First-principles data

HfTi2NbN4 in P-1, neutral Ti-on-Nb antisite, 32-atom cell, from the pure elements by DFT (r2SCAN) → formation energy -1.46 eV
WMo2C3 in P-6m2, neutral N interstitial, 24-atom cell, from the pure elements by optB88-vdW (remark: doubtful: it includes the strain energy of another functional's geometry) → formation energy 3.88 eV
InGa3P2As2 in Cm, (010) surface, 10.0 Å film by DFT (PBEsol) → VBM depth below vacuum 5.09 eV
TiO2 in P3121 by DFT (PBE) → theoretical band-gap energy 3.36 eV; vs experimental value: TiO2 (anatase, I41/amd): band gap 3.18 eV
NbW₃Se₈ in Pmm2, neutral vacancy on the selenium sublattice (site 1 of 4), 24-atom host supercell by rVV10 → DOS within ~0.4 eV of E_F 0.216 states/eV per atom
NbMo₃As₄ in Pm, phosphorus-on-arsenic substitution (site 1 of 4), ε_biaxial = -1%, strain plane (001) in the ordered-cell basis, doping level 1/16 by r2SCAN+D3(BJ)-ATM → DOS within ~0.4 eV of E_F 0.518 states/eV per atom
B20 RuGe in P213, (001) surface, 7.3 Å film by PET-OMAD-S (machine-learned potential) → surface energy per unit area 1.89 J/m^2
Ge₂PbC₃ in P3m1, neutral vacancy on the germanium sublattice (site 2 of 2), 24-atom host supercell by DFT (PBEsol) → DOS within ~0.4 eV of E_F 0.273 states/eV per atom
Cu₂ZnPbS₄(100) slab in I4̄, d_slab = 11.1 Å by PET-OMAD-S (machine-learned potential) → surface energy per unit area 0.59 J/m^2
In₃PAsSb(112̄0) slab in P3m1, d_slab = 8.7 Å by DFT (PBEsol) → electron affinity χ 3.98 eV
InSc₃Al₂N₆ in P3m1, mercury-on-scandium substitution (site 2 of 3), substituted fraction x = 1/9 by DFT (LDA) → total spin moment per cell 0.916 Bohr magnetons, largest atomic spin magnetic moment 0.145 Bohr magnetons
ordered ScIn₀.₅Ga₀.₅O₃ in Cm, neutral vacancy on the oxygen sublattice (next to 2 Ga), relative to the pure elements, supercell of 30 atoms by SevenNet-l3i5 (machine-learned potential) → formation energy 4.89 eV
ordered Si₀.₅Ge₀.₅ in P3m1, antimony-on-germanium substitution (site 5 of 6), substituted fraction x = 1/18 by DFT (PBEsol) → theoretical largest energy gap near the Fermi level 0.278 eV, theoretical E_LUMO − E_HOMO 0.000 eV; vs experimental value: Si0.5Ge0.5 (alloy, amorphous): optical gap 1.45 eV (film, hydrogenated a-Si,Ge:H, about 50 at.% Ge, glow discharge, Tauc plot)
SnBiSbS₄, neutral bismuth-on-antimony antisite in a sheet, 28-atom host supercell by DFT (r2SCAN) (remark: doubtful) → VBM depth below vacuum 5.99 eV
PtS₂ in P3̄m1, two-dimensional crystal, number of layers: 1 by PET-MAD-S 1.6+D3(BJ) (machine-learned potential) → cleavage energy 0.51 J/m^2
ordered In₀.₅Ga₀.₅S₀.₂₅Se₀.₇₅ in P3m1, tin-on-gallium substitution (next to 1 Ga and 3 Se), substituted fraction x = 1/8 by PBE+D3(BJ) → substitution energy E_sub 1.18 eV
ordered In₀.₅Al₀.₅N in P3m1, neutral vacancy on the nitrogen sublattice (next to 3 Al and 1 In), (0001) biaxial strain ε = +1.5% (indexed on the ordered crystal's axes), 36 atoms per cell by DFT (PBE) → mean outward displacement of first-shell atoms from the defect site 0.117 Å, maximum host-atom displacement Δr_max 0.362 Å
WZrSi2 in Pmc21, (010) surface, 15.0 Å film by DFT (PBE) → work function Φ 3.46 eV
Au2CuSn3 in Cmc21, As substituting for Sn (next to 4 Au and 2 Cu), 8.33% As by DFT (LDA) → DOS within ~0.4 eV of E_F 0.370 states/eV per atom
ordered In₀.₄Sc₀.₆N in C2/m by DFT (r2SCAN) (remark: doubtful) → directionally averaged hole effective mass (harmonic mean) 0.538 m_0
In₂AlN₃(100) slab in Cmc2₁, d_slab = 15.3 Å by DFT (LDA) (remark: doubtful: it includes the strain energy of another functional's geometry) → surface energy per unit area 1.77 J/m^2
ordered HfGe₀.₅Si₀.₅O₄ in C2/m by RPBE → V/N 11.0 Å3/atom
MoPI in P6₃mc, two-dimensional crystal, 2-layer slab by DFT (LDA) → DOS within ~0.2 eV of E_F 0.472 states/eV per atom
TiTaSi₄(010) slab in Amm2, d_slab = 5.3 Å by DFT (PBE) (remark: doubtful: it includes the strain energy of another functional's geometry) → surface energy per unit area 1.92 J/m^2